DFT results

| Compound | Symmetry | Case | Functional | Remark | Result |
|---|---|---|---|---|---|
| GaAlSb2 | P-4m2 | interstitial Mn, an ordered alloy | HSE06 | a lower state may be missing; this method missed its lab check on levels | zero phonon line (hole capture at charge +1) 0.62 eV; relaxation energy (hole capture at charge +1) 0.15 eV; mean phonon energy (hole capture at charge +1) 23 meV; lower bound on the Huang Rhys factor (hole capture at charge +1) 6.7; classical barrier to nonradiative capture (hole capture at charge +1) 0.36 eV; emission peak if radiative (hole capture at charge +1) 0.47 eV |
| amorphous gallium zinc oxide with an atomic Ga:Zn ratio of 1:2 | - | O atom (bonded to 2 Ga and 1 Zn at 1.82 to 1.93 Å), quenched, defect-free, sample ID 6 | r2SCAN | such values missed their lab check; a learned potential made the glass | quadrupole coupling C_Q of ¹⁷O 5.24 MHz; field-gradient asymmetry η 0.38 |